Formula; Symmetry; System; Functional; Remark; Result
bare (110)-oriented molybdenum surface; -; "C atom (bonded to 2 H and 2 C; one of 2 alike) of intact adsorbed BuSH, coverage 0.89 per nm²"; r2SCAN+rVV10; at best metastable, as a reacted form is lower; "bonded C–H distance 1.10 Å; d(C–C) 1.52 Å; height relative to the topmost heavy atom of the surface before adsorption 4.1 Å"
bare monoclinic HfO2(001); -; ordered monolayer of the phosphonic acid C10H6F17O3P (R-PO(OH)2 → RPO3H* + H*, R = 1H,1H,2H,2H-perfluorodecyl, H* on a surface anion), 1.9 molecules per nm², 1 per cell; BEEF-vdW on rev-vdW-DF2 geometries; "this kind of calculation missed its lab check; such changes were mostly too negative; protons moved, so the layer isn't quite the equation's product; includes a rearrangement of the surface; the reference surface relaxed to a lower form"; work function change upon coating (vacuum level shift, no band bending) -0.75 eV
clean Si(100)-p(2×2) surface with asymmetric dimers; -; "surface Si atom (bonded to 3 Si, and to I of the adsorbate; 0.4 Å below the adsorbate-free surface's top heavy atom; one of 2 alike) beside reacted SiH2I2 (split into H2ISi (on Si) and I (on Si)), coverage 0.85 per nm²"; HSE06 ΔSCF on r2SCAN+rVV10 geometries; "its lab check passed, but had no case like this; other products may be lower"; "BE(Si 2p3/2) relative to E_vac of the surface prior to adsorption (single-line experimental calibration) 105.02 eV; Si 2p3/2 relative binding energy (substrate line set to zero) 0.73 eV"
H2(ads) on Ru(0001) precovered with cyclopentadienyl (Cp) groups at 2.5 per nm²; -; 1.59 nm² cell; RPBE//rev-vdW-DF2; "the same calculation in rev-vdW-DF2 missed its lab check on clean surfaces; an adsorbed state may be short-lived; it may split as it lands; the clean surface's cell may differ in width"; E_ads − E_ads(clean surface), positive if weaker 0.09 eV
rearranged form of fluorinated β-Ga2O3(010), with terminal F and bridging F, after replacing 4.4 O per nm² by 2 F each; -; reaction O(surface) + 2 HF(g) → 2 F(surface) + H2O(g), 1.37 nm² cell; RPBE//r2SCAN+rVV10; "not checked against measurements; a rebuilt layer, which a real surface needn't reach"; "average reaction energy from zero to this coverage -0.66 eV; average reaction energy from 2.9 per nm² to this coverage -0.59 eV"
alpha-Al2O3; -; substitutional carbon on the aluminum site (C_Al), charge 0, spin 1/2, about C3 symmetry, nucleus: O with 4 Al at 1.85 to 2.00 Å, 3.86 Å from the atom with the most spin, mean of 3 alike; DD-PBE0 on HSE06 geometries; -; "isotropic ¹⁷O hyperfine constant A_iso -6.25 MHz; ¹⁷O axial hyperfine parameter b with A∥ = a + 2b -0.75 MHz; nuclear quadrupole coupling constant of ¹⁷O 2.64 MHz; atomic spin population (Voronoi partitioning) 0.004 electrons"
amorphous In-Ga-O with In:Ga = 2:1; -; "In atom (bonded to 5 O; 3.72 Å from the defect) at interstitial H (charge +1; as a hydroxyl; nearest metals Ga at 2.5 Å, Ga at 2.6 Å, In at 2.7 Å, In at 2.8 Å and In at 2.9 Å)"; DFT-r2SCAN; "not checked against measurements; a learned potential made the glass; without the cell's charged background, about 0.2 eV higher per unit of positive charge; with the core hole its sign may differ"; "initial-state ΔBE(In 1s) vs. the In mean in the defect-free film 0.26 eV; initial-state indium 1s core-electron binding energy minus that of the same atom without the defect 0.01 eV"
InGaZnO4; P2/m, #10; zinc vacancy (V_Zn), Ga and Zn ordered in rows, charge -1, spin 1/2, about Cs symmetry, nucleus: Ga with 5 O at 1.85 to 2.18 Å, 4.46 Å from the atom with the most spin, mean of 2 alike; r2SCAN on HSE06 geometries; "this charge is never the stable one; the isotropic part lacks core polarization; in a test radical the isotropic part was over 25% off the all-electron value"; "⁶⁹Ga isotropic hyperfine coupling -9.16 MHz; b(⁶⁹Ga) (axial hf term, A∥ = a + 2b) 0.35 MHz"
InAl7N8; Cm; interstitial C, an ordered alloy; DD-RSH-CAM; "a lower state may be missing; this method missed its lab check"; "highest stable charge state 4 e; minimum stable charge state -2 e"
clean (111)-oriented platinum surface; -; one impact of a neutral 4 eV Xe atom, incident at 45° from the normal, on a line that passes 1.69 Å from Pt at the top and 0.41 Å from Pt at the top, slab at 0 K, depths below the host's highest atom, negative above it; r2SCAN molecular dynamics; one trajectory, not a mean; "potential energy gain after 143 fs 1.23 eV; potential energy gain after 179 fs 0.97 eV; potential energy gain after 245 fs 0.66 eV; potential energy gain after 305 fs 0.49 eV; potential energy gain after 365 fs 0.46 eV; potential energy gain after 425 fs 0.49 eV"
uncovered (111) face of CoSi2 with a terminal silicon–cobalt–silicon trilayer; -; "surface Co atom (bonded to 6 Si, and to C and Al of the adsorbate; 0.1 Å below the adsorbate-free surface's top heavy atom) beside intact adsorbed AlMe3, coverage 0.91 per nm²"; PBEsol ΔSCF on r2SCAN+rVV10 geometries; "its lab check passed, but had no case like this; its calibration, in a metal, may not carry over; at best metastable, as a reacted form is lower"; Fermi-referenced Co 2p3/2 XPS binding energy calibrated to a single measured peak 778.44 eV
Zr2Si; I4/mcm, #140; interstitial oxygen (O_i); r2SCAN + defect scattering theory; not checked against measurements; "Δρ_0,avg/c in the dilute limit 31.5 μΩ cm per at.%; dρ_0,a/dc (c → 0) 40.5 μΩ cm per at.%; Δρ_0,c per at.% in the dilute limit 13.7 μΩ cm per at.%"
amorphous SiO2 with 4.1 OH per nm²; -; "band of the O-H stretch of hydrogen-bonded OH bonded to Si (the lower in wavenumber of 2 such; one mode per cell) at the reacting site after the step O-H* + O-Hf(C5H5)(NMe2)2* → (O)2Hf(C5H5)(NMe2)* + HNMe2 (earlier: HfCp(NMe2)3 binds at O-H and loses NMe2 as HNMe2), 1.5 nm² cell"; rev-vdW-DF2; "not checked against measurements; one small patch, and a learned potential made the glass; the product may have lower forms"; per-cell infrared absorption intensity for light polarized normal to the surface 350 km/mol
clean TiN(100) surface; -; "reaction [C2H6N]* + RuCp2 → C5H5* + [C2H6N]Ru(C5H5) (RuCp2 = bis(cyclopentadienyl)ruthenium) at a full inhibitor layer of bis(dimethylamino)dimethylsilane (bound by SiMe2(NMe2)2 → SiC4H12N* + C2H6N*; 1.1 per nm²), less one molecule per cell,, 1.78 nm² cell, gas at 10 Pa"; transition-state theory on rev-vdW-DF2//r2SCAN+rVV10; "not checked against measurements; from a constrained structure, not a true saddle; with estimated vibrations"; log10[k(250 °C)/s⁻¹] for the adsorbed precursor state reacting -27.0
zircon-type ZrSiO4; -; substitutional lanthanum on the zirconium site (La_Zr), in its lowest form at each charge; DFT-HSE06; "the supercell may bias an open shell's anisotropy; not checked against measurements"; "ΔE^f (q = 0, hydrostatic, ΔV/V_0 = -1.5%) 386 meV; ΔE^f (q = 0, hydrostatic, ΔV/V_0 = +1.5%) -380 meV; ΔE_form (-2% biaxial strain, (001) plane, q = 0) 620 meV; ΔE_form (+2% biaxial strain, (001) plane, q = 0) -535 meV; strain-induced shift in formation energy for the lowest-energy defect orientation, uniaxial stress along [100], -1% strain, q = 0 127 meV; strain-induced shift in formation energy for the lowest-energy defect orientation, uniaxial stress along [100], +1% strain, q = 0 -150 meV"
single Cu adatom at a close-packed step on Cu(100) with 50% Ge in the edge row, at every other site; -; -; DFT-PBEsol; "the same calculation in r2SCAN+rVV10 missed its lab check on barriers; the added element's arrangement is assumed"; "hopping activation energy on the upper side of the step, on the terrace 0.638 eV; hop barrier for an adatom attached at the step's foot, moving along the step 0.381 eV; energy barrier for an adatom at the upper step edge to hop down to the lower terrace 0.782 eV; ΔE_ES for the hopping mechanism, E_TS(descent) − E_TS(terrace) 0.226 eV; energy barrier for an adatom at the upper step edge to descend by exchange with a step-edge atom 0.328 eV; excess energy of the exchange-descent transition state over the terrace-diffusion transition state -0.228 eV"
reaction 8 Al(CH3CH(CH2)CH3)3(g) + TaCl5(g) → Al3Ta(s) + 5 Al(CH3CH(CH2)CH3)2Cl(g) + 14 CH3C(CH2)CH3(g) + 7 H2(g); -; -; r2SCAN+rVV10//rev-vdW-DF2; this method missed its lab check, putting depositions too far uphill; "reaction energy (electronic) 7.46 eV; Gibbs free energy change at 200 °C for gaseous reactants and products each at 1 bar -6.68 eV; Gibbs free energy change at 300 °C for gaseous reactants and products each at 1 bar -9.21 eV; Gibbs free energy change at 400 °C for gaseous reactants and products each at 1 bar -11.75 eV"
chromium–cesium neutral-atom pair in isolation; -; lowest electronic state found, relative to the separate atoms; scalar-relativistic r2SCAN; not checked against measurements; "two-body interaction energy at 2.2 Å separation 1.703 eV; two-body interaction energy at 2.4 Å separation 0.718 eV; two-body interaction energy at 2.6 Å separation 0.152 eV; two-body interaction energy at 2.8 Å separation -0.186 eV; two-body interaction energy at 3 Å separation -0.383 eV"
gas-phase dissociative electron attachment e⁻ + SnMe3Cl → SnMe3⁻ + Cl; -; -; r2SCAN-D4//ωB97X-D3(BJ); not checked against measurements; thermochemical onset at 0 K 2.71 eV
OH-terminated hexagonal La2O3(0001) at a coverage of 10.0 OH nm⁻²; -; reaction aniline → NHPh* + H* (by N-H scission), 1.20 nm² cell, gas at 10 Pa; transition-state theory on ωB97M-V//r2SCAN+rVV10; "r2SCAN+rVV10 missed its lab check on sticking probabilities; includes a rearrangement of the surface; the slab has a lower form; the surface has many forms, and lower ones may exist; with estimated vibrations"; log10[k(250 °C)/s⁻¹] for the adsorbed precursor state reacting 8.6
beta-Si3N4; -; substitutional manganese on the silicon site (Mn_Si), net spin 2 μB at charge +1 and 3 μB at charge 0; DD-r2SCAN; such barriers missed their lab check, and real ones can be far lower; Marcus barrier for hole capture in charge state 0 0.00 eV
Pca2_1 ZrO2 (010) slab in vacuum (6 cation layers); -; polar axis c, with 2 × (O replaced by 2 F) on each face per 27 Å² cell; r2SCAN+rVV10; "not checked against measurements; it may have no barrier to the lower form; only metastable"; "eff. coordination no., cation layer 1 from the higher-vacuum-level side 6.3; eff. coordination no., cation layer 2 from the higher-vacuum-level side 6.8; eff. coordination no., cation layer 3 from the higher-vacuum-level side 6.7; eff. coordination no., cation layer 4 from the higher-vacuum-level side 6.7; eff. coordination no., cation layer 5 from the higher-vacuum-level side 6.4; eff. coordination no., cation layer 6 from the higher-vacuum-level side 6.6"
glassy HfF4; -; ligand transfer F* + SiCl4 → Cl* + SiFCl3, which hands Cl to a top Hf atom (originally bonded to 6 F), 1.39 nm² cell; r2SCAN+rVV10; one site of one small amorphous model; bond length of the newly formed Cl–Hf bond in the product state 2.32 Å
gas-phase dissociative electron attachment e⁻ + SiH2(NCMe) → SiH(NCMe)⁻ + H; -; NCMe: acetonitrile; PBE0-D3(BJ)//ωB97X-D3(BJ); not checked against measurements; thermochemical onset at 0 K 1.86 eV